DFT results

[vdW-DF2] KZrF5(001) surface (Immm, no. 71), 4.6 Å thick: VBM depth below vacuum = 9.50 eV
[r²SCAN] Cd2Zn2S3Te(11-20) surface (R3m, no. 160), 8.1 Å thick: VBM depth below vacuum = 5.80 eV
[r²SCAN] Ga5PAs3Sb(11-20) surface (R3m, no. 160), 8.1 Å thick: VBM depth below vacuum = 5.14 eV
[DFT-LDA] KGeVCl6 (P312), (11-20) surface, 6.5 Å film: VBM depth below vacuum = 5.41 eV